A surface O atom (bonded to 3 Hf; 3.3 Å below the adsorbate-free surface's top heavy atom; one of 3 alike) beside intact adsorbed ZrCp(NMe2)3 on fluorinated monoclinic HfO2(-111), with 18.3 F per nm² (coverage 0.76 per nm²) was studied in PBEsol ΔSCF on r²SCAN+rVV10 geometries (remark: its lab check passed, but had no case like this; the surface is metastable, as it has a lower form; partly dissociated, with a bond stretched by over 18%; a bond of the surface opens), where its core-level O 1s binding energy (from the vacuum level of the adsorbate-free surface, calibrated to one measured line) equals 537.49 eV and its core-level O 1s binding-energy shift (relative to the substrate's own line) equals -0.35 eV.
Within r²SCAN ΔSCF on r²SCAN+rVV10 geometries, a surface O atom (bonded to H and Si, and to Ga of the adsorbate; donating an H bond to O; level with the adsorbate-free surface's top heavy atom) beside intact adsorbed Ga(iPr)3 on α-cristobalite SiO2(101) with 4.9 Q³ silanols/nm² (coverage 0.61 per nm²) (remark: its lab check passed, but had no case like this) is found to have a core-level O 1s binding energy (from the vacuum level of the adsorbate-free surface, calibrated to one measured line) of 538.69 eV, a core-level O 1s binding-energy shift (relative to the substrate's own line) of 0.71 eV, an initial-state part of the O 1s shift (relative to the substrate's own line) of 0.68 eV and a final-state (screening) part of the O 1s shift (relative to the substrate's own line) of 0.03 eV.
Within PBEsol ΔSCF on r²SCAN+rVV10 geometries, a surface O atom (bonded to 3 Al, and to Hf of the adsorbate; 1.2 Å below the adsorbate-free surface's top heavy atom) beside intact adsorbed HfCl4 on OH-terminated α-Al2O3(1-102) with terminal and bridging OH densities of 4.1 and 4.1 nm⁻², respectively (coverage 0.82 per nm²) (remark: its lab check passed, but had no case like this; a bond of the surface opens) is found to have a core-level O 1s binding energy (from the vacuum level of the adsorbate-free surface, calibrated to one measured line) of 535.64 eV and a core-level O 1s binding-energy shift (relative to the substrate's own line) of -0.23 eV.